DFT results

* Mg4La2AuAg (space group Amm2): HSE06 hybrid DFT electronic DOS in a window of about ±0.4 eV centered on the Fermi energy 0.505 states/eV per atom
* Ca2Rh3Ni (space group R-3m), platinum dopant on a nickel site (PtNi), 1/4 substitution: HSEsol electronic DOS in a window of about ±0.4 eV centered on the Fermi energy 0.536 states/eV per atom
* CsSnSb (space group C2/m): r2SCAN meta-GGA electronic DOS in a window of about ±0.4 eV centered on the Fermi energy 0.140 states/eV per atom
* PtCu3Al (space group R3m), neutral copper vacancy (VCu) (next to 3 Al, 6 Cu and 3 Pt), simulation box of 35 atoms: DFT (PBEsol) electronic DOS in a window of about ±0.4 eV centered on the Fermi energy 0.399 states/eV per atom
* TaSe4 (space group C2/c): DFT-LDA electronic DOS in a window of about ±0.4 eV centered on the Fermi energy 0.269 states/eV per atom
* VNi14Ge (space group P4/mmm), neutral nickel vacancy (Vac(Ni)) (site 3 of 5), simulation box of 32 atoms: mBEEF (remark: doubtful) electronic DOS in a window of about ±0.4 eV centered on the Fermi energy 0.746 states/eV per atom, spin polarisation of the electronic states near the Fermi level -52.24 %, net spin magnetization integrated over the cell 11.96 Bohr magnetons, largest local spin magnetic moment μ_spin 1.213 Bohr magnetons
* YPt5As (space group P4/mmm), Sn substituting for As, 1 in 4: AM05 electronic DOS in a window of about ±0.4 eV centered on the Fermi energy 0.232 states/eV per atom
* YZnGa5 (space group P4/mmm): WC electronic DOS in a window of about ±0.4 eV centered on the Fermi energy 0.347 states/eV per atom
* BaMg2AgZn (space group I4mm): r2SCAN meta-GGA electronic DOS in a window of about ±0.4 eV centered on the Fermi energy 0.631 states/eV per atom
* Rh2AgZn3 (space group Cmmm), neutral zinc vacancy (VZn) (14-fold site), simulation box of 24 atoms: WC electronic DOS in a window of about ±0.4 eV centered on the Fermi energy 0.367 states/eV per atom
* D019 Ti3In (space group P63/mmc), As substituting for In, 16.7% As: HSE06 hybrid DFT electronic DOS in a window of about ±0.4 eV centered on the Fermi energy 0.610 states/eV per atom
* Cu2CoRhAl7 (space group C2): MS-PBEl electronic DOS in a window of about ±0.4 eV centered on the Fermi energy 0.307 states/eV per atom
* ZrTi6N7 (space group R-3m), fluorine dopant on a nitrogen site (FN) (site 1 of 4), doped with 14.3% fluorine: DFT (PBEsol) electronic DOS in a window of about ±0.4 eV centered on the Fermi energy 0.482 states/eV per atom
* Ti5Ru4Zn (space group P4/mmm): HISS electronic DOS in a window of about ±0.4 eV centered on the Fermi energy 0.187 states/eV per atom
* LuAuAl (space group P31m), hafnium dopant on a lutetium site (HfLu), 1/9 substitution: HISS electronic DOS in a window of about ±0.4 eV centered on the Fermi energy 0.345 states/eV per atom
* Ti2NbRu6Al3 (space group C2/m): MVS electronic DOS in a window of about ±0.4 eV centered on the Fermi energy 0.683 states/eV per atom